non-crystalline In–Ga–Zn oxide with [In]:[Ga]:[Zn] = 1:4:1, Zn atom (with a share of the trapped electrons; neighbours O at 1.95, 1.98 and 2.02 Å; nearest metal In at 2.63 Å; 2.2 Å from the defect) at an O vacancy holding one H (charge -1; as H on metal; the missing O was bonded to 1 In, 1 Ga and 1 Zn; nearest metals Ga at 1.7 Å, In at 2.0 Å, Zn at 2.2 Å, Ga at 3.2 Å and Ga at 3.7 Å); HSE06 ΔSCF on r2SCAN geometries (remark: not checked against measurements; a learned potential made the glass; metals trap two of the electrons, and in HSE06 such forms are almost never as stable as charge +1; without the cell's charged background, about 0.2 eV higher per unit of positive charge); core-level Zn 2p binding-energy shift (relative to its element's mean in the defect-free film): -0.06 eV
non-crystalline In–Ga–Zn oxide with [In]:[Ga]:[Zn] = 1:1:4, Zn atom (neighbours O at 1.89, 1.95, 2.09 and 2.14 Å; nearest metal Zn at 2.73 Å), defect-free, melt-quenched sample 5; LAK ΔSCF on r2SCAN geometries (remark: not checked against measurements; a learned potential made the glass); core-level Zn 2p binding-energy shift (relative to its element's mean in the defect-free film): 0.32 eV
a-InZnO (In:Zn = 1:3), Zn atom (with a share of the trapped electrons; neighbours O at 1.93 and 1.97 Å; nearest metal Zn at 2.37 Å; 1.53 Å from the defect) at an O vacancy with one H 3.2 Å away (charge -1; as H on metal; the missing O was bonded to 4 Zn; the metals nearest to the vacant site are Zn at 1.5 Å, Zn at 1.6 Å, Zn at 2.0 Å, Zn at 2.7 Å and Zn at 3.2 Å); LAK ΔSCF on r2SCAN geometries (remark: not checked against measurements; a learned potential made the glass; it may ionize in a larger cell; metals trap two of the electrons, and in HSE06 such forms are almost never as stable as charge +1; without the cell's charged background, about 0.2 eV higher per unit of positive charge); core-level Zn 2p binding-energy shift (relative to its element's mean in the defect-free film): 0.17 eV
amorphous Ga-Zn oxide (Ga:Zn = 1:1), Zn atom (neighbours O at 1.97, 2.05, 2.17 and 2.49 Å; H at 1.63 Å; nearest metal Ga at 2.90 Å; 1.63 Å from the defect) at an O vacancy with one H 2.5 Å away (charge -1; as H on metal; the missing O was bonded to 1 Ga and 2 Zn; the metals nearest to the vacant site are Ga at 1.6 Å, Zn at 1.7 Å, Zn at 2.2 Å, Ga at 2.9 Å and Ga at 3.3 Å); HSE06 ΔSCF on r2SCAN geometries (remark: not checked against measurements; a learned potential made the glass; metals trap two of the electrons; without the cell's charged background, about 0.2 eV higher per unit of positive charge); core-level Zn 2p binding-energy shift (relative to its element's mean in the defect-free film): -0.22 eV
non-crystalline In–Ga–Zn oxide with [In]:[Ga]:[Zn] = 1:3:2, Zn atom (neighbours O at 1.90, 1.95, 1.96 and 2.05 Å; nearest metal Ga at 2.79 Å; 2.31 Å from the defect) at an O vacancy (charge +2; the missing O was bonded to 1 In, 2 Ga and 1 Zn; nearest metals In at 2.1 Å, Zn at 2.3 Å, Ga at 2.4 Å, Ga at 2.4 Å and In at 2.8 Å); HSE06 ΔSCF on r2SCAN geometries (remark: not checked against measurements; a learned potential made the glass; without the cell's charged background, about 0.2 eV higher per unit of positive charge); core-level Zn 2p binding-energy shift (relative to its element's mean in the defect-free film): 0.01 eV
a-InZnO (In:Zn = 2:1), Zn atom (neighbours O at 1.96, 1.96 and 2.00 Å; H at 1.71 Å; nearest metal Zn at 3.05 Å; 1.71 Å from the defect) at an O vacancy holding two H (charge 0; as two H on metals; the missing O was bonded to 2 In and 2 Zn; nearest metals Zn at 2.1 Å, In at 2.3 Å, In at 2.5 Å, In at 3.0 Å and Zn at 3.3 Å); r2SCAN ΔSCF (remark: not checked against measurements; a learned potential made the glass; includes a lasting rearrangement of the glass); core-level Zn 2p binding-energy shift (relative to its element's mean in the defect-free film): 0.21 eV
amorphous In-Zn oxide (In:Zn = 1:5), Zn atom (neighbours O at 1.90, 1.91 and 2.00 Å; nearest metal Zn at 3.03 Å; 2.76 Å from the defect) at an O vacancy (charge +2; the missing O was bonded to 3 In and 1 Zn; nearest metals In at 2.3 Å, In at 2.4 Å, In at 2.7 Å, Zn at 2.8 Å and Zn at 3.2 Å); LAK ΔSCF on r2SCAN geometries (remark: not checked against measurements; a learned potential made the glass; without the cell's charged background, about 0.2 eV higher per unit of positive charge); core-level Zn 2p binding-energy shift (relative to its element's mean in the defect-free film): 0.99 eV
a-InZnO (In:Zn = 1:1), metal atom (of those within 4 Å) whose 1s level changes most at interstitial H (charge +1); LAK ΔSCF on r2SCAN geometries (remark: not checked against measurements; a learned potential made the glass; without the cell's charged background, about 0.2 eV higher per unit of positive charge; some sites aren't minima in HSE06; some sites include a lasting rearrangement of the glass); core-level Zn 2p binding-energy shift (relative to its element's mean in the defect-free film, mean over 14 sites where that is Zn): 0.32 eV; core-level Zn 2p binding-energy shift (relative to its element's mean in the defect-free film, lowest of 14 sites where that is Zn): -0.20 eV; core-level Zn 2p binding-energy shift (relative to its element's mean in the defect-free film, highest of 14 sites where that is Zn): 0.86 eV
a-GaZnO (Ga:Zn = 1:5), Zn atom (neighbours O at 1.97, 1.97 and 2.03 Å; H at 1.61 Å; nearest metal Zn at 2.76 Å; 1.61 Å from the defect) at interstitial H (charge -1; as H on metal; nearest metals Zn at 1.6 Å, Zn at 1.7 Å, Ga at 3.3 Å, Zn at 3.4 Å and Zn at 3.5 Å); r2SCAN ΔSCF (remark: not checked against measurements; a learned potential made the glass; usually not the lowest form at this charge; includes a lasting rearrangement of the glass; without the cell's charged background, about 0.2 eV higher per unit of positive charge); core-level Zn 2p binding-energy shift (relative to its element's mean in the defect-free film): 0.11 eV
a-InZnO (In:Zn = 1:2), Zn atom (neighbours O at 1.87, 1.95 and 2.14 Å; H at 1.57 Å; nearest metal Zn at 2.82 Å; 1.57 Å from the defect) at interstitial H (charge -1; as H on metal; nearest metals Zn at 1.6 Å, In at 1.9 Å, Zn at 2.1 Å, Zn at 2.6 Å and Zn at 3.2 Å); HSE06 ΔSCF on r2SCAN geometries (remark: not checked against measurements; a learned potential made the glass; usually not the lowest form at this charge; without the cell's charged background, about 0.2 eV higher per unit of positive charge); core-level Zn 2p binding-energy shift (relative to its element's mean in the defect-free film): -0.03 eV
a-GaZnO (Ga:Zn = 2:1), Zn atom (neighbours O at 2.03, 2.03, 2.05, 2.06 and 2.11 Å; nearest metal Ga at 2.77 Å; 2.63 Å from the defect) at interstitial H (charge +1; as a hydroxyl; nearest metals Ga at 2.4 Å, Zn at 2.5 Å, Zn at 2.6 Å, Ga at 2.7 Å and Ga at 3.0 Å); HSE06 ΔSCF on r2SCAN geometries (remark: not checked against measurements; a learned potential made the glass; includes a lasting rearrangement of the glass; without the cell's charged background, about 0.2 eV higher per unit of positive charge); core-level Zn 2p binding-energy shift (relative to its element's mean in the defect-free film): -0.30 eV
anatase O2Ti [I4_1/amd], zinc on the titanium site, charge 0, atom: Zn with 5 O at 1.94 to 2.15 Å, part of the defect; PBEsol ΔSCF on r2SCAN geometries (remark: such values missed their lab check, which had only other elements; metastable, as the same atoms form a lower defect); core-level Zn 2p binding-energy shift (relative to Zn on Ti's site at charge -2): 0.44 eV
amorphous InGaZnO4 quenched at 270 K/ps, Zn atom (with a share of the trapped electrons; neighbours O at 1.91 and 1.93 Å; nearest metal In at 2.61 Å; 1.48 Å from the defect) at an O vacancy with one H 3.6 Å away (charge -1; as H on metal; the missing O was bonded to 2 In and 1 Ga; the metals nearest to the vacant site are Zn at 1.5 Å, In at 1.9 Å, Zn at 2.1 Å, Zn at 2.6 Å and Ga at 3.0 Å); HSE06 ΔSCF on r2SCAN geometries (remark: not checked against measurements; a learned potential made the glass; metals trap two of the electrons, and in HSE06 such forms are almost never as stable as charge +1; includes a lasting rearrangement of the glass; without the cell's charged background, about 0.2 eV higher per unit of positive charge); core-level Zn 2p binding-energy shift (relative to its element's mean in the defect-free film): 0.41 eV
a-GaZnO (Ga:Zn = 1:2), Zn atom (with a share of the trapped electrons; neighbours O at 1.99, 2.02 and 2.03 Å; nearest metal Zn at 2.61 Å; 1.51 Å from the defect) at an O vacancy (charge 0; the missing O was bonded to 4 Zn; nearest metals Zn at 1.5 Å, Zn at 1.6 Å, Zn at 1.9 Å, Zn at 2.2 Å and Zn at 3.1 Å); r2SCAN ΔSCF (remark: not checked against measurements; a learned potential made the glass); core-level Zn 2p binding-energy shift (relative to its element's mean in the defect-free film): 0.20 eV
non-crystalline In–Ga–Zn oxide with [In]:[Ga]:[Zn] = 1:2:1, Zn atom (neighbours O at 1.92, 1.93 and 2.06 Å; H at 1.65 Å; nearest metal Zn at 2.92 Å; 1.65 Å from the defect) at interstitial H (charge -1; as H on metal; nearest metals Zn at 1.6 Å, Ga at 1.8 Å, Ga at 2.6 Å, Ga at 3.2 Å and In at 3.2 Å); r2SCAN ΔSCF (remark: not checked against measurements; a learned potential made the glass; usually not the lowest form at this charge; includes a lasting rearrangement of the glass; without the cell's charged background, about 0.2 eV higher per unit of positive charge); core-level Zn 2p binding-energy shift (relative to its element's mean in the defect-free film): -0.31 eV
non-crystalline In–Ga–Zn oxide with [In]:[Ga]:[Zn] = 2:1:1, Zn atom (neighbours O at 1.90, 1.92, 2.04 and 2.20 Å; nearest metal Zn at 2.90 Å; 3.39 Å from the defect) at an O vacancy (charge +2; the missing O was bonded to 1 In, 2 Ga and 1 Zn; nearest metals Ga at 2.1 Å, Ga at 2.3 Å, In at 2.7 Å, Ga at 3.0 Å and Zn at 3.0 Å); HSE06 ΔSCF on r2SCAN geometries (remark: not checked against measurements; a learned potential made the glass; includes a lasting rearrangement of the glass; without the cell's charged background, about 0.2 eV higher per unit of positive charge); core-level Zn 2p binding-energy shift (relative to its element's mean in the defect-free film): 0.41 eV
amorphous In-Ga-Zn oxide (In:Ga:Zn = 3:2:1), metal with a share of the trapped electrons at an O vacancy (charge 0); r2SCAN ΔSCF (remark: not checked against measurements; a learned potential made the glass); core-level Zn 2p binding-energy shift (relative to its element's mean in the defect-free film, mean over 5 sites where that is Zn): 0.13 eV; core-level Zn 2p binding-energy shift (relative to its element's mean in the defect-free film, lowest of 5 sites where that is Zn): -0.16 eV; core-level Zn 2p binding-energy shift (relative to its element's mean in the defect-free film, highest of 5 sites where that is Zn): 0.39 eV; scatter (1σ) of the core-level Zn 2p binding-energy shift (over 5 sites where that is Zn): 0.23 eV
non-crystalline In–Ga–Zn oxide with [In]:[Ga]:[Zn] = 1:1:2, Zn atom (neighbours O at 1.98, 2.00, 2.02 and 2.02 Å; nearest metal Zn at 2.91 Å), defect-free, melt-quenched sample 8; r2SCAN ΔSCF (remark: not checked against measurements; a learned potential made the glass); core-level Zn 2p binding-energy shift (relative to its element's mean in the defect-free film): 0.39 eV
wurtzite GaN [P63mc], Zn on Ga's site next to interstitial Be, charge +1, atom: Zn with 4 N at 1.91 to 2.16 Å and 1 Be at 2.23 Å, part of the defect; HSE06 ΔSCF on r2SCAN geometries (remark: such values missed their lab check, which had only other elements); core-level Zn 2p binding-energy shift (relative to Zn on Ga's site at charge -1): 1.59 eV
non-crystalline In–Ga–Zn oxide with [In]:[Ga]:[Zn] = 5:1:6, Zn atom (neighbours O at 1.92, 2.00 and 2.01 Å; H at 1.56 Å; nearest metal In at 2.89 Å; 1.56 Å from the defect) at interstitial H (charge -1; as H on metal; nearest metals Zn at 1.6 Å, In at 2.0 Å, Zn at 2.4 Å, Zn at 2.6 Å and Zn at 3.2 Å); LAK ΔSCF on r2SCAN geometries (remark: not checked against measurements; a learned potential made the glass; usually not the lowest form at this charge; includes a lasting rearrangement of the glass; without the cell's charged background, about 0.2 eV higher per unit of positive charge); core-level Zn 2p binding-energy shift (relative to its element's mean in the defect-free film): 0.30 eV
non-crystalline In–Ga–Zn oxide with [In]:[Ga]:[Zn] = 3:1:2, metal atom (of those within 4 Å) whose 1s level changes most at interstitial H (charge +1); HSE06 ΔSCF on r2SCAN geometries (remark: not checked against measurements; a learned potential made the glass; without the cell's charged background, about 0.2 eV higher per unit of positive charge; some sites include a lasting rearrangement of the glass); core-level Zn 2p binding-energy shift (relative to its element's mean in the defect-free film, mean over 11 sites where that is Zn): 0.12 eV; core-level Zn 2p binding-energy shift (relative to its element's mean in the defect-free film, lowest of 11 sites where that is Zn): -0.52 eV; core-level Zn 2p binding-energy shift (relative to its element's mean in the defect-free film, highest of 11 sites where that is Zn): 0.49 eV; core-level Zn 2p binding-energy shift (relative to its element's mean in the defect-free film, mean over the 7 sites where it's bonded to 4 O): 0.15 eV; core-level Zn 2p binding-energy shift (relative to its element's mean in the defect-free film, mean over the 4 sites where it's bonded to 5 O): 0.08 eV
amorphous Al2O3 on amorphous InGaZn4O7, Zn atom (bonded to 4 O at 1.96 to 2.13 Å; 4.1 Å from the defect's centre; 1.3 Å into the amorphous Al2O3 from the interface) at C on O's site with added H (charge +7; 2.8 Å into the amorphous InGaZn4O7 from the interface) in a stack; PBEsol ΔSCF on HSE06 geometries (remark: atoms' shifts narrowly missed their lab check; one small model of the interface; includes a wider rearrangement of the stack; an unsure alignment; atoms move off their sites; includes this model's interface dipole); core-level Zn 2p binding-energy shift (relative to the mean line inside the amorphous InGaZn4O7 without the defect): 1.83 eV; initial-state part of the Zn 2p shift (relative to the mean line inside the amorphous InGaZn4O7 without the defect): 1.38 eV; final-state (screening) part of the Zn 2p shift (relative to the mean line inside the amorphous InGaZn4O7 without the defect): 0.45 eV
SeZn, lithium on the zinc site adjacent to a zinc vacancy, charge -1, atom: Zn with 3 Se at 2.37 to 2.40 Å, 4.4 Å from the defect; r2SCAN ΔSCF (remark: such values missed their lab check, which had only other elements); core-level Zn 2p binding-energy shift (relative to the perfect crystal): 0.38 eV; initial-state part of the Zn 2p shift (relative to the perfect crystal): 0.35 eV; final-state (screening) part of the Zn 2p shift (relative to the perfect crystal): 0.03 eV
a-Al2O3/a-InGa3Zn2O8 stack, Zn atom (bonded to 4 O at 1.89 to 2.02 Å; 2.6 Å from the defect's centre; 5.6 Å into the amorphous InGa3Zn2O8 from the interface) at an O vacancy (charge +2; 6.5 Å into the amorphous InGa3Zn2O8 from the interface) in a stack; HSE06 ΔSCF (remark: atoms' shifts narrowly missed their lab check; one small model of the interface; includes a wider rearrangement of the stack; atoms move off their sites); core-level Zn 2p binding-energy shift (relative to the same atom without the defect): 0.83 eV
non-crystalline In–Ga–Zn oxide with [In]:[Ga]:[Zn] = 2:1:3, Zn atom (neighbours O at 1.84, 1.85 and 1.96 Å; nearest metal In at 3.03 Å; 2.2 Å from the defect) at an O vacancy (charge +2; the missing O was bonded to 1 Ga and 3 Zn; nearest metals Zn at 2.2 Å, Ga at 2.2 Å, Zn at 2.2 Å, Zn at 2.6 Å and Ga at 3.2 Å); HSE06 ΔSCF on r2SCAN geometries (remark: not checked against measurements; a learned potential made the glass; includes a lasting rearrangement of the glass; without the cell's charged background, about 0.2 eV higher per unit of positive charge); core-level Zn 2p binding-energy shift (relative to its element's mean in the defect-free film): 0.57 eV
non-crystalline In–Ga–Zn oxide with [In]:[Ga]:[Zn] = 3:1:1, Zn atom (with a share of the trapped electrons; neighbours O at 2.07, 2.14, 2.19 and 2.27 Å; nearest metal Zn at 2.73 Å; 1.46 Å from the defect) at an O vacancy (charge 0; the missing O was bonded to 2 In and 2 Zn; nearest metals Zn at 1.4 Å, Zn at 1.5 Å, In at 2.4 Å, In at 2.6 Å and Zn at 3.6 Å); r2SCAN ΔSCF (remark: not checked against measurements; a learned potential made the glass); core-level Zn 2p binding-energy shift (relative to its element's mean in the defect-free film): 0.41 eV
amorphous In-Ga-Zn oxide (In:Ga:Zn = 5:1:3), Zn atom (neighbours O at 1.95, 1.95, 1.97 and 2.09 Å; nearest metal In at 2.85 Å; 2.23 Å from the defect) at an O vacancy (charge +2; the missing O was bonded to 2 In and 2 Zn; nearest metals In at 2.1 Å, Zn at 2.2 Å, In at 2.6 Å, Zn at 2.8 Å and In at 3.4 Å); r2SCAN ΔSCF (remark: not checked against measurements; a learned potential made the glass; without the cell's charged background, about 0.2 eV higher per unit of positive charge); core-level Zn 2p binding-energy shift (relative to its element's mean in the defect-free film): 0.53 eV
a-HfO2/a-InGa3Zn2O8 stack, Zn atom (bonded to 4 O at 1.94 to 2.09 Å; 4.7 Å from the defect's centre; 0.5 Å into the amorphous InGa3Zn2O8 from the interface) at an O vacancy with added H (charge +3; 4.2 Å into the amorphous InGa3Zn2O8 from the interface) in a stack; HSE06 ΔSCF (remark: atoms' shifts narrowly missed their lab check; one small model of the interface; includes a wider rearrangement of the stack; atoms move off their sites; the passivant doesn't stay bonded at the defect); core-level Zn 2p binding-energy shift (relative to the same atom without the defect): 0.27 eV